According to PBEsol, a (100)-oriented LiBeAs surface (No. 129) (d_slab = 9.4 Å) has an ionization energy of 4.26 eV.
At the PBEsol level, a (010)-oriented AlInGa4P4As2 surface (No. 8) (d_slab = 17.8 Å) shows an ionization energy of 5.18 eV.